La₆Ge₃S₁₄ in P3, No. 143
functional: r2SCAN+SOC
Seebeck coefficient S (undoped, DOS scattering, 900 K): -547 uV/K

BaAgAuS₂ in Cmme, No. 67
functional: DFT-r2SCAN
maximum polar-mode LO frequency ω_LO: 346 cm-1

germanium diphosphide (GeP₂) in Pbam, No. 55
functional: r2SCAN+rVV10
avg. on-site spring constant k of Ge: 223 N/m
avg. on-site spring constant k of P: 171 N/m

ScCuGa₂ in Cmcm, No. 63
functional: DFT-r2SCAN
high-energy cut-off of the phonon spectrum: 33 meV

zinc hexafluoroarsenate (Zn(AsF₆)₂) in P-1, No. 2
functional: r2SCAN+rVV10
F a-axis RMS displacement at 298 K: 0.136 angstrom
rms displacement u_rms of F along [010] at T = 298 K: 0.127 angstrom
root mean square atomic displacement (F, ∥ c, 298 K): 0.137 angstrom

TlSe-type In₀.₅Ga₀.₅Se, CB electrons
functional: r2SCAN+SOC
remark: The undoped crystal's own electrons and holes change the coefficient by 10 μV/K or more up to 10¹⁹ per cm³ at 300 K, up to 10²⁰ at 600 K and up to 10²⁰ at 900 K, and the second set's often at heavier doping and lower temperature too. Those values, of which some even have their sign reversed, hang on the overlap, and on giving electrons and holes the same relaxation time. r2SCAN can close a real gap. HSE06 gives these bands a gap of 0.10 eV
absolute Seebeck coefficient S(T = 600 K) at doping level N = 1e+18 cm⁻³: 16 uV/K
absolute Seebeck coefficient S(T = 600 K) at doping level N = 1e+19 cm⁻³: 4 uV/K
absolute Seebeck coefficient S(T = 600 K) at doping level N = 1e+20 cm⁻³: -77 uV/K

ordered Mg₀.₈Cd₀.₂S in I-4m2, No. 119, CB electrons
functional: HSE06+SOC
absolute Seebeck coefficient S(T = 300 K) at doping level N = 1e+18 cm⁻³: -326 uV/K
absolute Seebeck coefficient S(T = 300 K) at doping level N = 1e+19 cm⁻³: -146 uV/K
absolute Seebeck coefficient S(T = 300 K) at doping level N = 1e+20 cm⁻³: -38 uV/K

CrSiF6 in P-1
functional: r2SCAN+U
minimum Si–F interatomic distance: 1.66 angstrom
minimum Cr–F interatomic distance: 2.01 angstrom